At the r2SCAN+rVV10 level, MoF6 adsorbed on β-Si3N4(0001) with 6.0 NH2 and 6.0 NH per nm² (coverage 0.67 per nm², intact) (remark: not checked against measurements; the gap nearly closes, so it's sensitive to the cell and method; at best metastable, as a reacted form is lower in r2SCAN+rVV10) shows a ΔE_ads (negative means binding) of -1.09 eV.

At the transition-state theory on r2SCAN+rVV10 level, the reaction GeH4(g) + Cl* → H* + GeH3Cl(g) (exchange with a surface group; the two bonds swap partners) at a surface Ge atom on Ge(111)-Cl surface (lateral cell area of 1.25 nm²) (remark: not checked against measurements) shows a decadic logarithm of the rate per available site in 1/s, from the gas phase over the barrier, at 1 Torr and 300 °C of -12.4, a decadic logarithm of the rate per available site in 1/s, from the gas phase over the barrier, at 1 Torr and 400 °C of -10.2 and a decadic logarithm of the rate per available site in 1/s, from the gas phase over the barrier, at 1 Torr and 500 °C of -8.5.